DFT results

K2Se5 (space group C2/m) / r2SCAN+rVV10 shifted to the HSE06 gap / refractive index n (λ → ∞) 3.00 / high-frequency dielectric constant 9.01 / optical constant n at 589 nm 3.88 / birefringence Δn at long wavelengths 0.555 / birefringence at 589 nm 1.511 / threshold energy for direct absorption of 1 per micrometer 1.77 eV